AcLaNa₂Se₄ in P2/m, same cell size and shape as Na₂AcYSe₄ by DD-RSH-CAM => calculated band gap 3.23 eV
CInSc₂ in R3m by r2SCAN+rVV10 => calculated band gap 0.00 eV
body-centered cubic elemental tantalum by HISS+SOC => calculated band gap 0.00 eV [measured: band gap 0 eV (a metal, no gap)]
SiTi₃ in Pmmn by HISS => calculated band gap 0.00 eV